Calculated properties

When a neutral Pd vacancy (site 5 of 5) in WPd12In3 (space group P4/mmm) (32-atom cell, from the pure elements) is calculated with r2SCAN+rVV10, the formation energy is 1.31 eV.

We ran r2SCAN+D3(BJ) on neutral V_{Cu} in CuInAl4O8 (space group F-43m) (56-atom cell, from the pure elements) and found that its formation energy is 0.06 eV.

When neutral V_{Pt} in IrPt (space group P4/nmm) (32-atom cell, Pt-rich) is calculated with LDA (remark: doubtful: it includes the strain energy of another functional's geometry), the formation energy is 2.15 eV.

We ran PBEsol on a neutral Al-on-Mn antisite in MnPdAl2 (space group P4/mmm) (32-atom cell, from the pure elements) and found that its formation energy is 0.67 eV.

We ran MACE-MPA-0 (machine-learned potential) on neutral Bi_{Sc} (site 2 of 2) in Sc2BiTe (space group R3m) (28-atom cell, from the pure elements) and found that its formation energy is 2.76 eV.

We ran r²SCAN on neutral Ir_{i} in SrIrIn2Ga2 (space group Pmma) (24-atom cell, from the pure elements) and found that its formation energy is 0.42 eV.

We ran HSE06 on neutral V_{Y} in MgY3Sc3Se8 (space group R-3m) (30-atom cell, from the pure elements) (remark: doubtful: it includes the strain energy of another functional's geometry) and found that its formation energy is 1.48 eV.

When neutral Cd_{Te} (next to 4 Cd and 2 Mg) in MgCdTe2 (space group C2/m) (48-atom cell, from the pure elements) is calculated with OFR2 (remark: doubtful: it includes the strain energy of another functional's geometry), the formation energy is 1.16 eV.

When neutral V_{Pd} in BaPdGe2 (space group R-3m) (52-atom cell, from the pure elements) is calculated with MACE-MPA-0 (machine-learned potential), the formation energy is 1.72 eV.

When a neutral Ba vacancy in BaCuN (space group P42/mmc) (24-atom cell, from the pure elements) is calculated with HSE06 (remark: doubtful: it includes the strain energy of another functional's geometry), the formation energy is 4.49 eV.

We ran BEEF-vdW on neutral V_{Zr} (20-fold site) in ZrFeCo2 (space group C2/m) (36-atom cell, from the pure elements) (remark: doubtful: it includes the strain energy of another functional's geometry) and found that its formation energy is 3.70 eV.

We ran r²SCAN on neutral Zr_{Pd} (next to 8 Pd and 4 Sc) in ScZrPd6 (space group P4/mmm) (32-atom cell, from the pure elements) (remark: doubtful) and found that its formation energy is 1.71 eV.